Compound & Space group & System & Method & Result \\
\hline
FeCo3Si2 & C2/m & - & HSE12s & electronic density of states near the Fermi level (within about 0.2 eV) 0.098 states/eV per atom; spin polarization near the Fermi level 79.87 %; highest spin moment of any atom 3.423 μ_B \\
KNi2Sb2P2 & Immm, #71 & +3% shear strain between [010] and [001] & optB88-vdW & electronic density of states near the Fermi level (within about 0.2 eV) 0.425 states/eV per atom \\
FeCo5Li2 & I4/mmm, #139 & - & MS0 & electronic density of states near the Fermi level (within about 0.2 eV) 0.730 states/eV per atom; spin polarization near the Fermi level -61.26 %; highest spin moment of any atom 2.626 μ_B \\
CoReS4 & Cmmm, #65 & - & r2SCAN & electronic density of states near the Fermi level (within about 0.2 eV) 0.763 states/eV per atom \\